1. AuRh4Sc5 (space group P4/mmm): r2SCAN bare Drude plasma energy 4.60 eV, lowest unscreened intraband plasma energy over electric-field directions 4.31 eV, lowest plasmon excitation energy 11.16 eV, −ε′/ε″ (633 nm) 0.73, opaque-surface solar absorptance α_sol 40 %, luminous transmittance of a 10 nm thick film 50 %
2. ZnSrRbCl5 (space group C2/c): r2SCAN+rVV10 Vzz(Rb) 4.65 ×10²¹ V/m², Rb quadrupolar asymmetry parameter ηQ 0.65, magnitude of the Rb quadrupole coupling constant 15.0 MHz, Rb NQR frequency ν_NQR (highest line) 8.02 MHz, Vzz(Sr) -7.08 ×10²¹ V/m², Sr quadrupolar asymmetry parameter ηQ 0.22
3. MnCoLa2O6 (space group R-3): r2SCAN+U electron density-of-states effective mass 2.2 m₀, effective density of states in the conduction band at 300 K 8e+19 cm^-3, energy separation to the next conduction band of the same spin 1.17 eV, E_CBM(opposite spin) − E_CBM 0.67 eV, hole effective mass 0.81 m₀, hole DOS effective mass 2.0 m₀
4. AlPdZr (space group Pnma): r2SCAN Zr 4d PDOS at EF (states/eV/Zr atom) 1.09, Pd 4d PDOS at EF (states/eV/Pd atom) 0.24, Al 3p PDOS at EF (states/eV/Al atom) 0.45
5. AlZn2Sc (space group Ama2): r2SCAN DOS at the Fermi level 0.40 per eV per atom
6. LaCo2In5 (space group Immm): r2SCAN + spin-orbit coupling magnetic anisotropy constant K 0.36 MJ/m³, magnetocrystalline energy 0.20 meV per magnetic atom
7. Ir5La (space group P6/mmm): r2SCAN modulus of rigidity 85.6 GPa, Young's modulus 230 GPa, Poisson ratio (ν) 0.34, density ρ 17.1 g/cm^3, hydrostatic bulk modulus 237 GPa, universal anisotropy index A^U 0.52
8. ZnSO4 (space group Pnma): r2SCAN shifted to the HSE06 gap index of refraction along a at a wavelength of 589 nm 1.68, n (E ∥ b, λ = 589 nm) 1.70, index of refraction along c at a wavelength of 589 nm 1.68 [measured: refractive index = 1.669 (zinkosite, at 589 nm)]
9. Ga3CuLa (space group I4mm): r2SCAN imaginary dielectric function ε2 (interband only) at 0.5 eV 58, imaginary dielectric function ε2 (interband only) at 0.75 eV 49, imaginary dielectric function ε2 (interband only) at 1 eV 39, imaginary dielectric function ε2 (interband only) at 1.25 eV 28, imaginary dielectric function ε2 (interband only) at 1.5 eV 24, imaginary dielectric function ε2 (interband only) at 2 eV 27
10. Mg6ScCa5 (space group Immm): r2SCAN per-atom electron population of the occupied Sc(3d) states 2.1, occupied Sc 3d band center relative to the Fermi level -0.77 eV
11. NiRhPt6 (space group P4/mmm): r2SCAN mean imaginary part of the interband dielectric function from 800 to 2500 nm 66
12. AlY3Si2 (space group Pnma): r2SCAN minimum aluminum–silicon bond distance d_min 2.49 Å, minimum yttrium–silicon bond distance d_min 2.90 Å